Calculated properties

According to SevenNet-0 (machine-learned potential), CsTlBr<sub>3</sub> (space group Pm-3m, #221) has a volume of 40.6 Å3/atom. At the PET-MAD-S 1.6 (machine-learned potential) level, ordered Sc<sub>0.8</sub>In<sub>0.2</sub>N (space group C2/m, #12) ((001)-plane biaxial strain: +0.8%) shows a volume of 11.7 Å3/atom.